We ran DD-r²SCANH on Mg3HgTi4N8 in P1, triclinic and found that its computed minimum direct band gap is 3.404 eV.